DFT results

| crystal | case | method | principal ¹³C hyperfine value (smallest in size) [MHz] | principal ¹³C hyperfine value (middle in size) [MHz] | principal ¹³C hyperfine value (largest in size) [MHz] | core-polarization part of the isotropic ¹³C hyperfine coupling [MHz] |
|---|---|---|---|---|---|---|
| β-carborundum | Cu dopant on a Si site, 3C polytype, charge -2, spin 1/2, about C1 symmetry, nucleus: C with 3 Si at 1.80 to 1.83 Å and 1 Cu at 2.03 Å, 2.03 Å from the atom with the most spin | DFT-HSE06 | 8.97 | 9.87 | 32.8 | -8.09 |
| diamond (carbon) | substitutional Hg dopant, charge +1, spin 3/2, about Td symmetry, nucleus: C with 4 C at 1.49 to 1.56 Å, 1.49 Å from the atom with the most spin, mean of 12 alike | DFT-HSE06 | -3.87 | -5.53 | -6.51 | 0.06 |